Simulation summary

crystal, space group, system, method, result, experiment
Sn2C (tin carbide), I-4m2, -, HSE06, electronic density of states near the Fermi level (within about 0.2 eV) 0.271 states/eV per atom, -
CaLa2Te3 (calcium lanthanum telluride), P-3m1, +5.4% shear strain between [0001] and [1-100], WC, electronic density of states near the Fermi level (within about 0.2 eV) 0.498 states/eV per atom, -
Heusler Co2MnGa, Fm-3m, "+1.6% uniaxial strain along [110], other dimensions held", optB86b-vdW, electronic density of states near the Fermi level (within about 0.2 eV) 0.601 states/eV per atom; average vF 1.841 10⁵ m/s; spin polarisation near the Fermi level 71.21 %; highest spin moment of any atom 2.712 Bohr magnetons, "unstrained Co2MnGa (L21, Fm-3m): ordered moment 3 μB (for Mn)"
TiS2, P42/mnm, at 2 GPa, LDA, electronic density of states near the Fermi level (within about 0.2 eV) 0.160 states/eV per atom, -
Ca2CuSi (calcium copper silicide), Amm2, -, HSE06, electronic density of states near the Fermi level (within about 0.2 eV) 0.408 states/eV per atom; average vF 4.882 10⁵ m/s, -
HfZrTa2Si2 (hafnium zirconium tantalum silicide), Fmm2, -, HSE06, electronic density of states near the Fermi level (within about 0.2 eV) 0.442 states/eV per atom, -
C15 HfNi2, Fd-3m, -, HSE06, electronic density of states near the Fermi level (within about 0.2 eV) 0.355 states/eV per atom, -
intermetallic Sr2Ag3In, Cm, at 2 GPa, HSE06, electronic density of states near the Fermi level (within about 0.2 eV) 0.480 states/eV per atom, -
intermetallic MoPt5, P-62m, -, r²SCAN+SOC, electronic density of states near the Fermi level (within about 0.2 eV) 1.057 states/eV per atom, -
alpha-ditantalum carbide, -, -, SCAN+rVV10, electronic density of states near the Fermi level (within about 0.2 eV) 0.229 states/eV per atom, -
intermetallic BaCa, Pmmn, on the lattice of BaSr, PBEsol, "electronic density of states near the Fermi level (within about 0.2 eV) 1.437 states/eV per atom; average vF 2.166 10⁵ m/s; ħω_p (directional average) 1.854 eV; product of resistivity and electron mean free path, averaged over directions 39.01 10⁻¹⁶ Ω m²", -
Zn3IrAu2, P4/mmm, -, rMS-RPBEl, electronic density of states near the Fermi level (within about 0.2 eV) 0.250 states/eV per atom, -
intermetallic Mg2YAg, F-43m, -, optPBE-vdW, electronic density of states near the Fermi level (within about 0.2 eV) 0.639 states/eV per atom; average vF 4.207 10⁵ m/s; G_VRH 21.21 GPa; Young's modulus E in the Hill approximation 55.92 GPa; C11 65.46 GPa; C12 44.18 GPa, -
intermetallic BaPt4Al, F-43m, -, optB86b-vdW, electronic density of states near the Fermi level (within about 0.2 eV) 0.321 states/eV per atom, -
Rh2Pt, Immm, -, MS1, "electronic density of states near the Fermi level (within about 0.2 eV) 1.388 states/eV per atom; average vF 4.469 10⁵ m/s; ħω_p (directional average) 8.960 eV; product of resistivity and electron mean free path, averaged over directions 3.624 10⁻¹⁶ Ω m²", -
intermetallic Nb2Zn, I4/mmm, -, WC, electronic density of states near the Fermi level (within about 0.2 eV) 0.850 states/eV per atom; average vF 2.910 10⁵ m/s, -